Computed values

compound  space group  functional  result
BaYAuTe3  C2/m  r2SCAN+rVV10  mean Bader basin volume (Ba) 27.5 Å³; mean Bader basin volume (Y) 16.3 Å³; mean Bader basin volume (Au) 28.9 Å³; mean Bader basin volume (Te) 40.9 Å³
B33 NiHf  -  r2SCAN meta-GGA  plasma frequency 3.89 eV; rms Fermi velocity 4.13 ×10⁵ m/s; resistivity times mean free path 14.3 ×10⁻¹⁶ Ω m²; lowest plasma frequency 3.59 eV; highest plasma frequency 4.32 eV; resistivity times mean free path along best axis 11.7 ×10⁻¹⁶ Ω m²